First-principles data

We ran harmonic transition-state theory on optB88-vdW//rev-vdW-DF2 on the reaction CH3C(CH3)NCHC* → CH3C(CH2)NCHC* + H* on Si-terminated CoSi2(111) (remark: the same calculation in rev-vdW-DF2 missed its lab check on barriers) and found that its log10 of the forward rate constant in s⁻¹ (200 °C) is 5.3, its log10 of the forward rate constant in s⁻¹ (300 °C) is 6.6, its log10 of the forward rate constant in s⁻¹ (400 °C) is 7.5 and its log10 of the backward rate constant in s⁻¹ (300 °C, per site at unit coverages) is 9.5.

When the elementary step CF$_2$O* + * → CF$_2$* + O* on Mo(110) is calculated with harmonic transition-state theory on RPBE//rev-vdW-DF2, the log10 of the forward rate constant in s⁻¹ (200 °C) is 11.8, the log10 of the forward rate constant in s⁻¹ (300 °C) is 12.0, the log10 of the forward rate constant in s⁻¹ (400 °C) is 12.2, the log10 of the backward rate constant in s⁻¹ (300 °C, per site at unit coverages) is 3.0 and the log10 of the reaction probability per collision from the gas (300 °C) is -0.6.

When COOH* dissociation to CO$_2$* and H* on Mo/Si-terminated t-MoSi$_2$(110) is calculated with harmonic transition-state theory on r2SCAN+rVV10//rev-vdW-DF2 (remark: the same calculation in rev-vdW-DF2 missed its lab check on barriers), the log10 of the forward rate constant in s⁻¹ (200 °C) is 5.9, the log10 of the forward rate constant in s⁻¹ (300 °C) is 7.2, the log10 of the forward rate constant in s⁻¹ (400 °C) is 8.2 and the log10 of the backward rate constant in s⁻¹ (300 °C, per site at unit coverages) is 1.9.

We ran harmonic transition-state theory on RPBE//rev-vdW-DF2 on splitting of W(C$_2$H$_5$)F$_3$* into co-products WF$_3$* and C$_2$H$_5$* on the (110) face of tungsten and found that its log10 of the forward rate constant in s⁻¹ (200 °C) is 6.9, its log10 of the forward rate constant in s⁻¹ (300 °C) is 8.0, its log10 of the forward rate constant in s⁻¹ (400 °C) is 8.8 and its log10 of the backward rate constant in s⁻¹ (300 °C, per site at unit coverages) is 4.2.

When the reaction Ti(CH3)(Cp)* → Ti(Cp)* + CH3* on Si-terminated TiSi(210) (axes b < c < a) is calculated with harmonic transition-state theory on RPBE//rev-vdW-DF2, the log10 of the forward rate constant in s⁻¹ (200 °C) is 2.6, the log10 of the forward rate constant in s⁻¹ (300 °C) is 4.6, the log10 of the forward rate constant in s⁻¹ (400 °C) is 6.0 and the log10 of the backward rate constant in s⁻¹ (300 °C, per site at unit coverages) is 10.2.

We ran harmonic transition-state theory on RPBE//rev-vdW-DF2 on the reaction Si(CH3)3(OC(CF3)(CHC(CF3)(O)))* → hfac* + Si(CH3)3* on Cu(111) (hfac: hexafluoroacetylacetonate) (remark: the reactant is unbound in this method, so this means little) and found that its log10 of the forward rate constant in s⁻¹ (200 °C) is -3.9, its log10 of the forward rate constant in s⁻¹ (300 °C) is -0.9 and its log10 of the forward rate constant in s⁻¹ (400 °C) is 1.2.

We ran harmonic transition-state theory on RPBE//rev-vdW-DF2 on the transfer of SiCl from adsorbed cyclo[C(CH$_2$CH$_3$)(SiCl)CHCHCHCH] to the (Ni,Si)-terminated (111) face of NiSi to leave an adsorbed EtCp ligand (remark: the surface itself rearranges) and found that its log10 of the forward rate constant in s⁻¹ (200 °C) is 6.5, its log10 of the forward rate constant in s⁻¹ (300 °C) is 7.7 and its log10 of the forward rate constant in s⁻¹ (400 °C) is 8.6.

We ran harmonic transition-state theory on r2SCAN+rVV10//rev-vdW-DF2 on the reaction (Cp)* → cyclo[CCHCHCHCH]* + H* on Rh(111) (remark: the same calculation in rev-vdW-DF2 missed its lab check on barriers; the slab's lower magnetic state isn't used) and found that its log10 of the forward rate constant in s⁻¹ (200 °C) is 2.6, its log10 of the forward rate constant in s⁻¹ (300 °C) is 4.5, its log10 of the forward rate constant in s⁻¹ (400 °C) is 5.9 and its log10 of the backward rate constant in s⁻¹ (300 °C, per site at unit coverages) is 8.9.